Simulation summary

- monoclinic SnGeSb₄Te₈ (C2/m), (100) in-plane biaxial strain of -2.4%: PBE lattice parameter along the a axis 27.16 Å, lattice constant b 4.207 Å, lattice constant c 7.477 Å, volumetric mass density 6.635 g/cm³, mean nearest-neighbour distance 2.970 Å, smallest first-neighbour distance of tellurium 2.948 Å
- monoclinic Ti₂NbN₃ (C2/m), (001) in-plane biaxial strain of -2%: PBEsol lattice parameter along the a axis 15.34 Å, lattice constant b 2.950 Å, lattice constant c 5.317 Å, volumetric mass density 6.721 g/cm³, mean nearest-neighbour distance 2.094 Å, smallest first-neighbour distance of titanium 2.068 Å
- orthorhombic SnGe₃S₂Se₂ (Imm2), under an applied pressure of 2 GPa: PBE lattice parameter along the a axis 5.603 Å, lattice constant b 5.638 Å, lattice constant c 11.31 Å, volumetric mass density 5.192 g/cm³, mean nearest-neighbour distance 2.620 Å, smallest first-neighbour distance of sulfur 2.456 Å
- rhombohedral YSc₃InN₅ (R3m): PBEsol lattice parameter along the a axis 3.255 Å, lattice constant c 39.49 Å, volumetric mass density 5.618 g/cm³, mean nearest-neighbour distance 2.274 Å
- tetragonal KZn₂Al₂ (I4/mmm): LDA lattice parameter along the a axis 4.348 Å, lattice constant c 10.90 Å, volumetric mass density 3.606 g/cm³, mean nearest-neighbour distance 2.729 Å
- hexagonal V₃Ga (vanadium-gallium) (P6₃/mmc): PBE lattice parameter along the a axis 5.414 Å, lattice constant c 4.407 Å, volumetric mass density 6.606 g/cm³, mean nearest-neighbour distance 2.638 Å, minimum nearest-neighbour distance for Ga 2.708 Å [experiment: V3Ga (A15 (Cr3Si type), Pm-3n): density 6.6 g/cm³]
- monoclinic NaCrO₂ (sodium chromite) (C2/m), (001) in-plane biaxial strain of +1.5%: PBEsol lattice parameter along the a axis 5.121 Å, lattice constant b 3.025 Å, lattice constant c 5.552 Å, volumetric mass density 4.353 g/cm³, mean nearest-neighbour distance 2.094 Å, smallest first-neighbour distance of sodium 2.341 Å
- monoclinic SiCO₄ (P2), (001) in-plane biaxial strain of +1.5%: PBEsol lattice parameter along the a axis 5.025 Å, lattice constant b 4.443 Å, lattice constant c 7.869 Å, volumetric mass density 2.952 g/cm³, mean nearest-neighbour distance 1.444 Å, smallest first-neighbour distance of silicon 1.609 Å